Al,F-codoped polar orthorhombic HfO2 (Pca2₁) with Al on 6.25% of cation sites and F on 3.12% of anion sites, fully relaxed, single Hf30Al2O62F2 SQS by r²SCAN+rVV10 -> effective coordination number of Al 5.1, mean bond length of Al 1.914 Å, effective coordination number of Hf 6.6, mean bond length of Hf 2.124 Å, effective coordination number of O 3.3, mean bond length of O 2.109 Å